Calculated properties

SevenNet-l3i5 (machine-learned potential) predicts that tetragonal TiFeN (P4/nmm) has a volume per atom of 10.6 A^3/atom.
DFT (PBEsol) predicts that Ta2Ir12AlGa (I4/mmm) has a volume per atom of 14.3 A^3/atom.